Simulation summary

According to r2SCAN meta-GGA, Ir in the Al matrix (T = 400 K) has a segregation free energy at grain boundaries (ΔF_seg) of -0.622 eV, a grain boundary segregation energy for the lowest-energy site of -0.826 eV and a misfit volume ΔV of -7.57 Å³.